Crystal, Case, Method, Remark, "Solute segregation energy, referenced to a substitutional site in bulk Ru (negative values favour segregation) [eV]"
P at the (11-21)[1-100] symmetric tilt grain boundary in hcp Ru, "substituting on the most compressed Ru site, one solute atom per 0.84 nm²", r²SCAN, this method missed its lab check, -0.16